DFT results

Sr4H7F (P-43m) by PET-MAD-S 1.6 (machine-learned potential) → Hill shear modulus 31.97 GPa, Hill Young's modulus E_H 75.36 GPa, highest zone-center phonon frequency of the computed cell 1068 cm-1, mixing energy relative to SrF2 and SrH2 in the Fm-3m structure 1.419 meV atom⁻¹, ν (Hill average) 0.179, v_L (polycrystal) 5.076 km/s